First-principles data

compound; space group; case; theory; remark; result; measured
NbVS4; #65; at 4 GPa; DFT (PBEsol); -; density of states within about 0.2 eV of the Fermi energy 0.625 states/eV per atom; -
perovskite CoKF3; #221; -; DFT (PBEsol); not the ground state; "density of states within about 0.2 eV of the Fermi energy 0.908 states/eV per atom; spin polarization near EF -99.86 %; largest on-site spin moment 2.691 Bohr magnetons"; ordered moment = 3.3 μB (perovskite, for Co)
PbSc2SrO6; #123; -; r2SCAN meta-GGA; -; density of states within about 0.2 eV of the Fermi energy 0.955 states/eV per atom; -
AgLi2Sb; #225; -; r2SCAN meta-GGA; -; "density of states within about 0.2 eV of the Fermi energy 0.258 states/eV per atom; average band velocity magnitude at EF 5.911 10⁵ m/s"; -
MoSnTe4; #156; at 4 GPa; r²SCAN+rVV10; -; density of states within about 0.2 eV of the Fermi energy 0.579 states/eV per atom; -
AlV2C MAX phase; -; -; r2SCAN meta-GGA; -; density of states within about 0.2 eV of the Fermi energy 0.543 states/eV per atom; -
GaAgOS; #156; -; DFT (PBE); -; density of states within about 0.2 eV of the Fermi energy 0.389 states/eV per atom; -
Ga3InN3As; #38; -; r2SCAN meta-GGA; -; density of states within about 0.2 eV of the Fermi energy 0.057 states/eV per atom; -
Ti2SiGe; #51; -1% biaxial strain in the (010) plane; WC; -; density of states within about 0.2 eV of the Fermi energy 0.507 states/eV per atom; -
GaCuO2; #160; +0.75% uniaxial strain along [11-20]; DFT (PBEsol); -; "density of states within about 0.2 eV of the Fermi energy 0.353 states/eV per atom; E_strained − E_unstrained 0.138 meV/atom; uniaxial stress (+ tensile, − compressive) 0.555 GPa"; -
Sn4C3Ge; #38; -; r²SCAN+rVV10; -; density of states within about 0.2 eV of the Fermi energy 0.069 states/eV per atom; -
BiAuH4; #65; -; PBE+D3(BJ); -; density of states within about 0.2 eV of the Fermi energy 0.244 states/eV per atom; -
V2H; #12; +2% biaxial strain in the (001) plane; DFT (PBE); -; "density of states within about 0.2 eV of the Fermi energy 0.715 states/eV per atom; average band velocity magnitude at EF 3.390 10⁵ m/s; E_strained − E_unstrained 6.452 meV/atom; mean in-plane stress σ∥ (positive = tensile) 5.416 GPa"; -
GeSi7; #146; -1.5% biaxial strain in the (0001) plane; GFN1-xTB (tight binding); -; "density of states within about 0.2 eV of the Fermi energy 0.138 states/eV per atom; E_strained − E_unstrained 4.226 meV/atom; mean in-plane stress σ∥ (positive = tensile) -2.144 GPa"; -
SnTaS3Se; -; 2D slab, +1% biaxial strain in its plane; DFT-LDA; -; density of states within about 0.2 eV of the Fermi energy 0.370 states/eV per atom; -
Cr3Mo3Si2; #155; -; DFT (PBEsol); -; density of states within about 0.2 eV of the Fermi energy 0.643 states/eV per atom; -
Mn2Ag4GaSi; R-3m; -; TPSS; -; "density of states within about 0.2 eV of the Fermi energy 0.323 states/eV per atom; spin polarization near EF -16.04 %; largest on-site spin moment 3.951 Bohr magnetons"; -
LiAgPd2; #225; -; r2SCAN meta-GGA; doubtful; density of states within about 0.2 eV of the Fermi energy 0.285 states/eV per atom; -
NiAs-type NbS; -; -; vdW-DF2; doubtful: it relaxed to a cell whose proportions differ from the given one's by over 8%; "density of states within about 0.2 eV of the Fermi energy 1.369 states/eV per atom; average band velocity magnitude at EF 2.794 10⁵ m/s"; -
Zr6CO; #149; -; DFT (PBEsol); -; density of states within about 0.2 eV of the Fermi energy 0.718 states/eV per atom; -
CsCl-type CoTi; -; -2.25% uniaxial strain along [111], other dimensions held; SCAN; -; "density of states within about 0.2 eV of the Fermi energy 0.572 states/eV per atom; average band velocity magnitude at EF 4.460 10⁵ m/s; spin polarization near EF 58.65 %; largest on-site spin moment 1.314 Bohr magnetons"; -
ZrNbSi2; Pmmm; -; DFT (PBE); -; "density of states within about 0.2 eV of the Fermi energy 0.574 states/eV per atom; average band velocity magnitude at EF 5.189 10⁵ m/s"; -
WZr3HfC5; #160; +3% uniaxial strain along [11-20]; DFT (PBEsol); -; "density of states within about 0.2 eV of the Fermi energy 0.235 states/eV per atom; E_strained − E_unstrained 14.00 meV/atom; uniaxial stress (+ tensile, − compressive) 12.27 GPa"; -
Si4GeSn3; #3; -3% biaxial strain in the (001) plane; DFT (PBEsol); -; density of states within about 0.2 eV of the Fermi energy 0.058 states/eV per atom; -
Pb2SbTaO6; #123; at 8 GPa; PW91; -; density of states within about 0.2 eV of the Fermi energy 0.216 states/eV per atom; -
TaC; #189; on the lattice of TaN; DFT-LDA; -; "density of states within about 0.2 eV of the Fermi energy 0.671 states/eV per atom; G_Hill 65.82 GPa; Young's modulus (Voigt–Reuss–Hill average) 186.3 GPa; elastic tensor component C11 369.8 GPa; elastic tensor component C12 336.6 GPa; elastic tensor component C13 336.7 GPa"; "unstrained TaC (B1, Fm-3m): shear modulus = 220 GPa (300 K); unstrained TaC (Fm-3m): Young's modulus = 560 GPa"
Au; Im-3m; -; r²SCAN+rVV10; -; "density of states within about 0.2 eV of the Fermi energy 0.270 states/eV per atom; average band velocity magnitude at EF 14.70 10⁵ m/s; elastic tensor component C11 153.8 GPa; elastic tensor component C12 163.6 GPa; elastic tensor component C44 60.54 GPa"; -
NbFeSn2O6; #123; at 1.5 GPa; WC; -; "density of states within about 0.2 eV of the Fermi energy 0.312 states/eV per atom; spin polarization near EF -45.05 %; largest on-site spin moment 3.038 Bohr magnetons"; -
Al6CuCo; #187; at 2.5 GPa; DFT (PBEsol); -; density of states within about 0.2 eV of the Fermi energy 0.377 states/eV per atom; -
NiRu7; #123; -; vdW-DF; -; density of states within about 0.2 eV of the Fermi energy 1.927 states/eV per atom; -
rock-salt ZrN; #225; -; AM05; -; "density of states within about 0.2 eV of the Fermi energy 0.323 states/eV per atom; average band velocity magnitude at EF 10.51 10⁵ m/s"; -
Se; #12; at 2 GPa; DFT-LDA; doubtful; density of states within about 0.2 eV of the Fermi energy 0.150 states/eV per atom; -